Simulation summary

[DFT-LDA] Cu2 Se4 Sn1 Zn1 [Ama2, No. 40]: electronic density of states near the Fermi level (within about 0.4 eV) = 0.304 states/eV per atom, total energy with respect to the I-4-ordered phase = 62.30 meV atom⁻¹